DFT results

Calculations on a FrSnAs(10-10) slab in P63mc (7.3-Å-thick slab) with GGA-PBEsol yield an IP of 2.95 eV. Calculations on a W2RuPt(100) slab in I4/mmm (3.9-Å-thick slab) with r²SCAN+SOC yield an electronic DOS in a window of about ±0.2 eV centered on the Fermi energy of 0.800 states/eV per atom. Calculations on a neutral Ir-on-Ga antisite (site 1 of 2) in FeIr4ZnGa2 in P4/mmm (32-atom cell, from the pure elements) with GGA-PBEsol yield an E_form of 2.07 eV. Calculations on Ga(B) in CaPdNi3B in P6/mmm (1 in every 6 substituted) with r²SCAN yield a length of lattice vector a of 5.088 Å, a c-axis length of 7.190 Å, a mean dopant–neighbour distance over the 6 closest atoms of 2.245 Å and a relative change in volume per atom of 2.863 %. With r²SCAN, we obtain for Te(Se) in Cd4AsSe2I in I-42m (1 in every 8 substituted) a length of lattice vector a of 6.312 Å, a c-axis length of 12.67 Å, a mean dopant–neighbour distance over the 4 closest atoms of 2.828 Å and a relative change in volume per atom of 1.327 %. Calculations on TaVCrC2 in R3m with MS0 yield an electronic DOS in a window of about ±0.4 eV centered on the Fermi energy of 0.655 states/eV per atom. With HISS, we obtain for P substituting for O in anatase TiO2 in I41/amd (1 in 20) a theoretical largest energy gap near the Fermi level of 2.454 eV, a theoretical highest occupied to lowest unoccupied eigenvalue gap of 2.454 eV, a cell spin magnetic moment of 1 μB and a largest on-site spin moment of 0.498 μB. Experimentally, undoped TiO2 (anatase, I41/amd) has a band gap of 3.2 eV (bulk). Calculations on ZrTiGe2O8 in Cm with r²SCAN-L yield a theoretical largest energy gap near the Fermi level of 3.068 eV and a theoretical highest occupied to lowest unoccupied eigenvalue gap of 3.068 eV. Calculations on Co(Fe) in Ba3RuFe2O9 in P-3m1 (1 in every 4 substituted) with r²SCAN+rVV10 yield an electronic DOS in a window of about ±0.4 eV centered on the Fermi energy of 0.283 states/eV per atom, a degree of spin polarisation around EF of 23.96 %, a cell spin magnetic moment of 21.54 μB and a largest on-site spin moment of 3.603 μB. With HSE12, we obtain for a Mo3CoNi2Si3(100) slab in Imm2 (7.4-Å-thick slab) a theoretical energy band gap of 0.00 eV. Calculations on PdF3 in P321 with r²SCAN yield an electronic DOS in a window of about ±0.4 eV centered on the Fermi energy of 0.363 states/eV per atom. With GGA-PBEsol, we obtain for Bi substituting for Sn in Cu2Sn in P4/nmm (1 in 8) an electronic DOS in a window of about ±0.4 eV centered on the Fermi energy of 0.316 states/eV per atom. With GGA-PBEsol, we obtain for V(La)^× in LaNi4Si in Cmmm (relative to the pure elements, supercell of 36 atoms) an E_form of 4.26 eV. Calculations on NiAs-type nickel polonide with GGA-PBEsol yield a volume of 19.6 Å³ per atom. With HSE03, we obtain for a LuWO4(010) slab in P2/c (11.0-Å-thick slab) an IP of 3.58 eV. With r²SCAN, we obtain for NiHf in P31m an electronic DOS in a window of about ±0.4 eV centered on the Fermi energy of 0.820 states/eV per atom.